Computed values

Si(001)-2×1 with adsorbed H on all spectator sites, band of the scissor of GeH2 bonded to two Si (one mode per cell) at the reacting site before the step Cl* + H* → HCl(g) (with one atom from each of two neighbouring top atoms that aren't dimerised (SiH-Cl and GeH-H); each site atom also has an outer H), computational cell 2.4 nm² in area by PBEsol (remark: not checked against measurements) → per-cell infrared absorption intensity for light polarized normal to the surface 12 km/mol
β-Si₃N₄(0001) surface terminated with 6.0 NH₂ and 6.0 NH per nm², band of the N-H stretch of weakly hydrogen-bonded NH2 bonded to Hf and Si (the lower in wavenumber of 2 such; one mode per cell) at the reacting site after the step N-HfCl3* + NH3 → N-HfCl2(NH2)* + HCl (earlier: HfCl4 binds at N-H and loses Cl as HCl), computational cell 1.5 nm² in area by rev-vdW-DF2 (remark: not checked against measurements; the product may have lower forms) → per-cell infrared absorption intensity for light polarized normal to the surface 32 km/mol
α-cristobalite SiO2(101) with 4.9 single silanols per nm², band of the bend of OH bonded to Hf and Si (one mode per cell) at the reacting site after the step Hf-O-H* + ZrCl4 → Hf-O-ZrCl3* + HCl (earlier: HfCl4 binds at O-H and loses Cl as HCl, then H2O replaces the grafted group's Cl with OH, releasing HCl (three times)), 1.6 nm² cell by rev-vdW-DF2 (remark: not checked against measurements; the product may have lower forms) → per-cell infrared absorption intensity for light polarized normal to the surface 110 km/mol
hydroxylated (0001) surface of α-Al₂O₃ at a bridging OH coverage of 15.3 nm⁻², band of the O-Si stretch of SiH2 bonded to Cl and O (one mode per cell) at the reacting site after the step O-H* + SiH2Cl2 → O-SiH2Cl* + HCl, computational cell 1.4 nm² in area by r²SCAN+rVV10 (remark: not checked against measurements; the product may have lower forms) → per-cell infrared absorption intensity for light polarized normal to the surface 93 km/mol